2×1-reconstructed silicon (001) surface passivated with chlorine, reaction AsH3(g) + Cl* → AsH2* + HCl(g) (exchange with a surface group; the two bonds swap partners) at a surface Si atom, 2.36 nm² cell by RPBE//r2SCAN+rVV10 (remark: not checked against measurements) → initial-state adsorption energy ΔE_ads (negative if energetically favourable) 0.09 eV, reaction energy from separated reactants to separated products 0.44 eV, ΔE_rxn from separated reactants to products still adsorbed on the surface 1.42 eV